{"compound": "nitrogen-doped polar orthorhombic Hf0.5Zr0.5O2 (space group Pca2_1), N on 3.12% of anion sites, compensating V_O on 1.56% of O sites", "system": "(001) film at -2% biaxial strain, one quasi-random Hf16Zr16O61N2 cell, single domain, axis 1 the long one and 3 along the polarization as counted from fluorite", "method": "r²SCAN+rVV10", "clamped-ion elastic stiffness constant c33 [GPa]": 459}
{"compound": "polar orthorhombic Hf0.5Zr0.5O2 (space group Pca2_1) with 6.25% of the cations replaced by Sc and 6.25% by P", "system": "stress-free, one quasi-random Hf14Zr14Sc2P2O64 cell, single domain, axis 1 the long one and 3 along the polarization as counted from fluorite", "method": "r²SCAN+rVV10", "remark": "linear only in small strains", "clamped-ion elastic stiffness constant c33 [GPa]": 427}